Calculated properties

1. B2 RhSm: r2SCAN, with a core hole mean Rh 3d5/2 BE (with core hole) 306.48 eV, span of 3d5/2 XPS binding energies over all rhodium sites 0.00 eV